Computed values

## CaLiSi2 in #62, (102) slab, Ca-terminated, with Ca and Li beneath
DFT-r2SCAN results
work function Φ: 2.78 eV

## Cu2Cd0.5Mn0.5SiS4 in Pmn21, random alloy
DFT-r2SCAN results
avg. NN spacing (Cd–S): 2.54 Å
avg. NN spacing (Mn–S): 2.43 Å

## ordered ZnTe0.8S0.2 in #44, Te antisite on the Zn site (TeZn), Wyckoff site 2a, x = 0, y = 0, z = 0
r2SCAN+rVV10 with HSE06 band edges results
unpaired electron number in the q = +1 state: 1
unpaired electron number in the q = 0 state: 0.00
unpaired electron number in the q = -1 state: 1
unpaired electron number in the q = -2 state: 0.00

## CdHg2S3 in #9, (010) slab, Hg2S2-terminated, with HgCdS2 beneath, from the bulk band edges
DFT-HSE06 results
EA: 5.43 eV